Computed values

With DFT-r2SCAN, we obtain for TaN (tantalum nitride) [P-6m2, hexagonal] (WC structure, uniaxial tensile stress along [2-1-10] superimposed on a constant 2 GPa hydrostatic tension, stress and strain measured from the hydrostatically prestressed state) a d(Ta–N) of the most stretched bond at tensile strain ε = 0% of 2.230 angstrom, a d(Ta–N) of the most stretched bond at tensile strain ε = 1% of 2.237 angstrom, a d(Ta–N) of the most stretched bond at tensile strain ε = 2.5% of 2.248 angstrom, a d(Ta–N) of the most stretched bond at tensile strain ε = 5% of 2.268 angstrom, a d(Ta–N) of the most stretched bond at tensile strain ε = 7.5% of 2.288 angstrom and a d(Ta–N) of the most stretched bond at tensile strain ε = 10% of 2.309 angstrom.